Calculated properties

Task: estimate the r2SCAN result for CuNi2 (space group C2/c, No. 15).
Answer: minimum interatomic distance 2.449 Å

Task: estimate the r²SCAN+SOC result for the point defect Ag_Pd[0] (site 1 of 4) in Zn2AgPd8 (space group C2/m, No. 12) (33-atom cell, from the pure elements) (remark: doubtful: it includes the strain energy of another functional's geometry).
Answer: energy of formation 0.12 eV

Q: What does MS-B86bl give for the point defect Ta_Hf in AgPd2Hf (space group P4/mmm, No. 123) (1 in 8) (remark: doubtful: it includes the strain energy of another functional's geometry)?
A: The substitution energy E_sub is 1.59 eV.

Q: What does PBEsol give for the (001) surface of TaNbGe (space group Pnma) (12.7 Å film)?
A: The density of electronic states g(E) within roughly 0.2 eV on either side of the Fermi level is 0.568 states/eV per atom.

Task: estimate the PBEsol result for Al4HgSb4Te (space group Cm, No. 8).
Answer: conduction-band effective mass 0.07 m₀

Q: What does r2SCAN give for AuV4SiC2(11-20) surface (space group P-6m2, No. 187) (4.4 Å film)?
A: The surface energy γ is 2.47 J/m^2.

Task: estimate the PBEsol+DMFT result for VMoO5 (space group P4/n).
Answer: max. long-lived d moment (PM state) 0.803 Bohr magnetons and maximum instantaneous local moment of a d shell 1.591 Bohr magnetons

Task: estimate the HISS result for ordered HfSe0.5Te1.5 (space group Pm, No. 6) (remark: doubtful).
Answer: calculated smallest valence-to-conduction band gap at the same k-point 0.505 eV

Q: What does HSE06 give for Al4Fe5Si(110) surface (space group P4/mmm, No. 123) (4.0 Å film) (remark: doubtful)?
A: The work function Φ is 4.40 eV.

Task: estimate the r²SCAN+D3(BJ) result for a freestanding sheet of TaScO4 (space group P2/m, No. 10) (1 layer).
Answer: conduction band minimum below the vacuum level 4.27 eV

Q: What does SOGGA give for YCaO4(010) surface (space group Cm, No. 8) (5.6 Å film)?
A: The calculated energy gap is 0.00 eV.

Task: estimate the PBEsol result for the point defect Cd_Ag in Sn2Au2CuAg (space group C2/m, No. 12) (1 in 6).
Answer: length of lattice vector a 5.796 Å, cell parameter along the b axis 13.30 Å, c lattice constant 5.907 Å, average nearest-neighbor distance at the 12-coordinate dopant site 2.932 Å and per-atom volume change ΔV/V_0 0.901 %

Q: What does LDA give for the (001) surface of MgScNi (space group Cmcm) (9.4 Å film)?
A: The work function Φ is 3.68 eV.

Q: What does LDA give for the (010) surface of Hf2Se3 (space group C2/c) (5.6 Å film) (remark: doubtful: it includes the strain energy of another functional's geometry)?
A: The surface energy γ is 0.94 J/m^2.

Q: What does HSE12 give for AlHgAu2Sc4 (space group C2/m, No. 12)?
A: The density of electronic states g(E) within roughly 0.4 eV on either side of the Fermi level is 0.453 states/eV per atom.

Task: estimate the HSE06 result for the point defect V_Se[0] (3-fold site) in Cr4GeSe8 (space group F-43m, No. 216) (26-atom cell, from the pure elements) (remark: doubtful: it includes the strain energy of another functional's geometry).
Answer: energy of formation 1.75 eV

Task: estimate the vdW-DF3-opt2 result for the point defect Sb_Al in B8 AlP (1 in 18).
Answer: density of electronic states g(E) within roughly 0.4 eV on either side of the Fermi level 0.134 states/eV per atom

Task: estimate the HSE06 result for the point defect Sn_As in tetragonal ADA (H6AsNO4) (1 in 4).
Answer: calculated widest gap in the density of states around E_F 4.759 eV, calculated HOMO-LUMO energy gap ΔE_HL 0.000 eV and total spin moment m_s of the cell 1 Bohr magnetons

Q: What does MACE-MPA-0 (machine-learned potential) give for the point defect Pd_Pt[0] in CuPdPtFe (space group I-4m2, No. 119) (32-atom cell, from the pure elements)?
A: The energy of formation is 0.26 eV.

Q: What does vdW-DF-C09 give for Cu2Pt2Y(100) surface (space group I4/mmm, No. 139) (5.6 Å film) (remark: doubtful)?
A: The density of electronic states g(E) within roughly 0.2 eV on either side of the Fermi level is 0.321 states/eV per atom.

Task: estimate the LDA result for the point defect Se_O in rock-salt ZnO (1 in 27) (remark: doubtful: it includes the strain energy of another functional's geometry).
Answer: substitution energy E_sub 4.51 eV

Q: What does SevenNet-l3i5 (machine-learned potential) give for AlSiO3(10-10) surface (space group P-31m, No. 162) (4.1 Å film)?
A: The surface energy γ is 1.24 J/m^2.

Q: What does r2SCAN give for Ag2SiAs2 (space group I-42d, No. 122)?
A: The conduction-band effective mass is 0.22 m₀.

Q: What does EV93 give for PdRh2La2(101) surface (space group P4/mbm, No. 127) (12.0 Å film)?
A: The density of electronic states g(E) within roughly 0.2 eV on either side of the Fermi level is 0.410 states/eV per atom.